First-principles data

Calculations on the reaction acac* + NH3* → Hacac* + NH2* on Rh(211) (Hacac: acetylacetone (enol), acac: acetylacetonate) with r2SCAN+rVV10//rev-vdW-DF2 (remark: not checked against measurements; the slab's lower magnetic state isn't used) yield a reaction energy (each species adsorbed separately) of -0.09 eV.
Calculations on the reaction Al(CH3CH(CH2)CH3)3* + TiCpCl3* → Al(CH3CH(CH2)CH3)3Cl* + TiCpCl2* on Al-terminated Al3Ti(110) with RPBE//rev-vdW-DF2 (remark: this method puts whole depositions too far uphill) yield a reaction energy (each species adsorbed separately) of -0.74 eV.
With HSE06-D3(BJ)//r2SCAN+rVV10, we obtain for the etch step (*Si)2SiF2 → the surface without it + SiF2(g) (SiF2 leaving; once the site has reacted with 1 F2) on Si(111) with one F on each top Si atom (1.15 nm^2 surface supercell) (remark: r2SCAN+rVV10 missed its lab check on desorption; an adsorbed atom starts beneath the surface; other bonds change too) a reaction energy (to the separated products) of 2.66 eV and a desorption energy of the gaseous product of 0.34 eV.
With RPBE//rev-vdW-DF2, we obtain for the reaction SiClF2* → SiClF* + F* on Si-terminated TaSi2(10-12) (remark: not checked against measurements) a reaction energy (each species adsorbed separately) of 0.27 eV.
Calculations on the reaction [C6H15O3Si]* + Ru(tmm)(CO)3 → [C6H15O3Si]Ru(tmm)(CO)2* + CO (Ru(tmm)(CO)3 = tricarbonyl(trimethylenemethane)ruthenium) at a full inhibitor layer of trimethoxy(propyl)silane (bound by Si(nPr)(OMe)3 → SiC6H15O3* + ½ H2; 1.9 per nm²) on clean ruthenium (0001) surface (simulation cell cross-section 1.57 nm²) with rev-vdW-DF2//r2SCAN+rVV10 (remark: not checked against measurements) yield a reaction energy (from the separated reactants to the adsorbed products) of 1.08 eV.
With rev-vdW-DF2//r2SCAN+rVV10, we obtain for the etch step HF(g) → F (on 3 Y) + H (on 1 O) (HF splitting its H-F bond, starting over Y and O) on fluorinated cubic bixbyite Y2O3(111) (bridging F: 3.1 nm⁻²) (supercell cross-section 1.94 nm²) (remark: not checked against measurements) a reaction energy (from the separated reactants to the product) of -2.19 eV.
With rev-vdW-DF2//r2SCAN+rVV10, we obtain for the reaction MoO2Cl2 → MoO2Cl* + Cl* at a full inhibitor layer of methoxytrimethylsilane (bound by SiMe3(OMe) → SiC4H11O* + ½ H2; 2.6 per nm²) on bare Mo(110) (1.54 nm² cell) (remark: not checked against measurements) a reaction energy (from the separated reactants to the adsorbed products) of -4.42 eV.
Calculations on the surface reaction cyclo[CH(SiCl3)CHCHCHCH](ads) → Cp(ads) + SiCl3(ads) on Si-terminated TiSi(210) (b < c < a setting) with rev-vdW-DF2 (remark: not checked against measurements) yield a reaction energy (each species adsorbed separately) of -1.83 eV.
Calculations on the H-transfer step from adsorbed CH3NHCH to the Co(0001) surface, CH3NHCH* → CH3NHC* + H* with rev-vdW-DF2 (remark: not checked against measurements) yield a reaction energy (each species adsorbed separately) of -0.59 eV.
With HSE06-D3(BJ)//r2SCAN+rVV10, we obtain for the reaction [C4H9S]* + HfCl4 → Cl* + [C4H9S]HfCl3 at a full inhibitor layer of butanethiol (bound by BuSH + OH* → C4H9S* + H2O; 5.2 per nm²), less one molecule per cell, on amorphous InGaZnO4 with 6.9 OH per nm² (1.16 nm² cell) (remark: not checked against measurements; one patch of a glass that a learned potential made; the slab has a lower form) a reaction energy (from the separated reactants to the separated products) of 0.64 eV.
Calculations on the fragmentation of surface-bound Mo(HF)(NH)F2 into surface-bound Mo(NH)F2 and HF on the (001) face of beta-Mo2N terminated by molybdenum and nitrogen with optB88-vdW//rev-vdW-DF2 (remark: this method puts whole depositions too far uphill) yield a reaction energy (each species adsorbed separately) of -0.36 eV.
Calculations on loss of one H atom from adsorbed AlH(CH3)Cl to the surface, forming Al(CH3)Cl* and H*, on Al-terminated RuAl(100) with RPBE//rev-vdW-DF2 (remark: this method puts whole depositions too far uphill) yield a reaction energy (each species adsorbed separately) of 0.70 eV.
Calculations on the reaction Si-N + HF → Si-F + H-N of one molecule with one Si-N bond in amorphous Si46N32C26H28 (SiCN:H, [H] = 21 at.%) (one bond of length 1.79 Å, chosen for low product energy, between the attacked Si (bound to 1 H and 3 N) and the departing N (bound to 3 Si, at 89° and 120° to the bond)) with PBE0-D3(BJ) on r2SCAN+rVV10 geometries (remark: the same calculation in r2SCAN+rVV10 missed its lab check on reaction energies; the glass is a bond-switching model; this glass's gap and easiest reactions may be those of defects) yield a reaction energy (from the free gas and the empty glass, negative if favourable) of -2.07 eV.
With PBE0-D3(BJ) on r2SCAN+rVV10 geometries, we obtain for the reaction Si-O + HF → Si-F + H-O of one molecule with one Si-O bond in densified amorphous SiO2 network (single 1.65 Å bond picked for low TS energy, attacked Si 4-fold coordinated by O, leaving O 2-fold coordinated by Si, bond angle at that O 123°) (remark: the same calculation in r2SCAN+rVV10 missed its lab check on reaction energies; the glass is a bond-switching model) a reaction energy (from the free gas and the empty glass, negative if favourable) of -1.13 eV.
Calculations on the reaction Si-F + HBr → Si-Br + HF of one molecule with one Si-F bond in Si36F8O68 model of FSG (SiOF) containing 7 atom % F (lowest value found among bonds of this type) with r2SCAN on r2SCAN+rVV10 geometries (remark: the same calculation in r2SCAN+rVV10 missed its lab check on reaction energies; the glass is a bond-switching model) yield a reaction energy (from the free gas and the empty glass, with the by-product removed to the gas, negative if favourable) of 0.63 eV.
With r2SCAN+rVV10//rev-vdW-DF2, we obtain for Ni(cyclo[CCHCHCHCH])(NO)* → Ni(NO)* + cyclo[CCHCHCHCH]* on Si-terminated NiSi2(111) (remark: this method puts whole depositions too far uphill) a reaction energy (each species adsorbed separately) of 0.44 eV.